Compound  Symmetry  Functional  Mean Sn-site bond distance (CN = 4) [Å]
SnTa₂S₄Se₂  C2/m  r²SCAN+D3(BJ)  2.778
SnZn₃TeSe₃  Pm  HSE06  2.904
SnSi4  C2/m  r2SCAN  2.577
ordered Cd₁.₅Zn₀.₅SnO₃  C2  PBEsol  2.215
SnSi₂  C2/m  r2SCAN  2.642